DFT results

* Mg12Ni3O16 (space group I4/mmm, No. 139): r2SCAN+U formation energy -2.60 eV atom⁻¹
* Y2TiS5 (space group P1, No. 1), no spin: r2SCAN+rVV10 formation energy -1.99 eV atom⁻¹
* YMoN2 (space group Pnma, No. 62): r2SCAN formation energy -1.31 eV atom⁻¹
* Ag2Se (space group C2/m): HSE06 formation energy -0.17 eV atom⁻¹ [measured: Ag2Se (P212121): formation enthalpy -9 kcal/mol (298 K)]
* Hg2Cd3Se5 (space group Imm2, No. 44): r2SCAN+rVV10 formation energy -0.52 eV atom⁻¹
* ScMnAl (space group P4/nmm, No. 129): r2SCAN+rVV10 formation energy -0.27 eV atom⁻¹
* Mg3BiAs2P (space group P3m1), no spin: r2SCAN+rVV10 formation energy -0.55 eV atom⁻¹
* NiVO(AsO4) (space group C2/c): r2SCAN+U formation energy -1.75 eV atom⁻¹
* Mn4RuIr2Ga (space group I-4m2, No. 119): r2SCAN formation energy -0.32 eV atom⁻¹
* Y6Ni2Ag (space group Immm): r2SCAN formation energy -0.24 eV atom⁻¹
* ZnAl2Se4 (space group C2/m): r2SCAN formation energy -0.83 eV atom⁻¹
* AuAs2P (space group I-42d, No. 122): r2SCAN+rVV10 formation energy 0.15 eV atom⁻¹
* Na2HfS3 (space group Cmcm, No. 63): HSE06 formation energy -1.50 eV atom⁻¹
* Ba2HfSe4 (space group Cmce, No. 64), no spin: r2SCAN formation energy -2.04 eV atom⁻¹
* YCrMoN4 (space group Cmcm): r2SCAN formation energy -0.80 eV atom⁻¹
* NiGe2O5 (space group P-1, No. 2): HSE06 formation energy -1.64 eV atom⁻¹